## Au₂SnBi, (001)-oriented slab, ~8 Å slab cut parallel to {10-10} of the hexagonal parent structure, with Sb occupying the outermost Bi sites
GGA-PBEsol results
mean nearest-neighbor separation: 2.778 angstrom
thickness d from the bottommost to the topmost atom: 5.969 angstrom
distance from a substituted site to the nearest host atom in the film: 2.830 angstrom

## Ti₁₁Sb₅ in C2, Bi on the Sb site (site 1 of 2), on 1 of 10 sublattice sites
r²SCAN results
a-axis length: 11.81 angstrom
length of lattice vector b: 10.52 angstrom
c lattice constant: 5.363 angstrom
⟨dNN⟩ (dopant site, 10-fold coordination): 2.868 angstrom
ΔV/V (per-atom volumes): 0.731 %

## Mg₄Pd₅Au₄ in C2/m
r2SCAN+rVV10 results
average DOS within approximately ±0.4 eV of the Fermi level: 0.331 states/eV per atom

## CrPd₆Ga in P4/mmm, Pt on the Pd site (next to 4 Cr and 8 Pd), on 1 of 24 sublattice sites
r²SCAN results
substitution energy: -0.36 eV

## CuPtSb in F-43m, (110) surface, 10.7 Å film
HSEsol results
remark: doubtful: it includes the strain energy of another functional's geometry
surface energy γ: 1.08 J/m²

## BaMgCu2 in R-3m, Pb substituting for Mg, 1 in 8
GGA-PBEsol results
substitution energy: -0.17 eV

## Y₄AgAl₃ in P4/mmm, (110) slab, film 5.0 angstroms in thickness
r²SCAN results
mean nearest-neighbor separation: 3.027 angstrom
geometric slab thickness excluding atomic radii: 3.289 angstrom
shortest interatomic contact: 2.923 angstrom

## SnReS₃Se in C2/m
rev-vdW-DF2 results
formation energy from the elements: -0.28 eV atom⁻¹

## ordered Sc₂S₀.₅Se₂.₅ in C2/m, neutral Sc vacancy (next to 1 S and 5 Se), simulation box of 30 atoms
r²SCAN results
average DOS within approximately ±0.4 eV of the Fermi level: 0.159 states/eV per atom

## Mg₂Y₃Sc in P4/mmm
MACE-MPA-0 (machine-learned potential) results
lowest zone-center optical phonon frequency (negative if imaginary): 69.09 cm^-1

## YAuSi in P6̄m2, (112̄0) slab, film 8.5 angstroms in thickness
HSE results
calculated VBM–CBM gap: 0.00 eV

## Cs₂Zn₃S₄ in Ibam, Al on the Zn site (site 2 of 2), on 1 of 12 sublattice sites
GGA-PBEsol results
substitution energy: 0.97 eV